Simulation summary

La2GaAl3 (space group Fmmm) by r²SCAN => shortest Ga–Al distance 2.52 Å, shortest La–Al distance 3.38 Å
Co2NiPtAl4 (space group R-3m) by r²SCAN => shortest Co–Al distance 2.46 Å, shortest Ni–Al distance 2.46 Å, shortest Pt–Al distance 2.55 Å
SrRh2GeSi (space group P4/nmm, no. 129) by r²SCAN => shortest Rh–Si distance 2.44 Å, shortest Rh–Ge distance 2.51 Å, shortest Sr–Rh distance 3.22 Å
Y3Ga4 (space group Cmcm, no. 63) by r²SCAN => dNN(Ga–Ga) 2.58 Å, shortest Y–Ga distance 3.00 Å
Ta7P4 (space group C2/m, no. 12) by r²SCAN => shortest Ta–P distance 2.43 Å
Ba2Ag8Se7 (space group Pmn2_1, no. 31) by r²SCAN => dNN(Se–Se) 2.46 Å, shortest Ag–Se distance 2.56 Å, shortest Ba–Se distance 3.28 Å
KZnSbSe3 (space group P2_1/m, no. 11) by r²SCAN+rVV10 => shortest Zn–Se distance 2.46 Å, shortest Sb–Se distance 2.60 Å, shortest K–Se distance 3.31 Å
NpCl6 (space group R-3, no. 148) by r²SCAN+rVV10 => shortest Np–Cl distance 2.45 Å
KH3As4O12 (space group P1, no. 1) by r²SCAN => shortest H–O distance 0.98 Å, shortest As–O distance 1.64 Å, shortest K–O distance 2.84 Å
Ba8In6O17 (space group C2/m) by r²SCAN => shortest In–O distance 2.04 Å, shortest Ba–O distance 2.61 Å
Nb2MnSi2 (space group C2/m, no. 12) by r²SCAN => shortest Mn–Si distance 2.27 Å, dNN(Si–Si) 2.33 Å, shortest Nb–Si distance 2.58 Å
CaO (quicklime) (space group Cmcm, no. 63) by r²SCAN => shortest Ca–O distance 2.27 Å